{"compound": "quartz (silica)", "space_group": "P3_221, No. 154", "system": "defect pair of a Cu interstitial and C on the Si site (Cu_i–C_Si), charge +1, atom: C with 4 O at 1.36 to 1.45 Å, part of the defect", "method": "PBEsol ΔSCF on r²SCAN geometries", "remark": "such values missed their lab check", "C 1s core-level shift with respect to C_Si in the 0 charge state [eV]": 1.01}